Simulation summary

1. atomic P adsorbate/Ru(10-15) system: RPBE//rev-vdW-DF2 (remark: the same calculation in rev-vdW-DF2 missed its lab check) formation energy referenced to gas-phase PH3 and H2 -2.50 eV
2. MoCpCl adsorbed on Mo(110): RPBE//rev-vdW-DF2 (remark: the same calculation in rev-vdW-DF2 missed its lab check) energy of formation from Mo(s), CH4(g), HCl(g) and H2(g) 4.68 eV
3. one N atom replacing one O atom in a-InGaZnO4 at a reduced density of 4.75 g/cm³, O site with Ga–O = 1.82 Å and In–O = 2.07, 2.17 Å before defect formation, EF = E_CBM, chemical potentials from ½N2 and ½O2: HSE06 (remark: a learned potential made the glass; not checked against measurements, and a related check on crystals missed; a single hole may be bound too weakly; one site in one model) E_form, charge state 0 4.69 eV
4. CH3CH2CH2 adsorbate on Rh(211): rev-vdW-DF2 (remark: this method missed its lab check) formation energy referenced to gas-phase CH4 and H2 1.11 eV